Simulation summary

crystal & space group & system & functional & DOS near EF (about ±0.2 eV) [states/eV per atom] \\
\hline
tetragonal ZrLiPb2 & P4/nmm & fixed ZrCuPb2 cell & LAK & 0.462 \\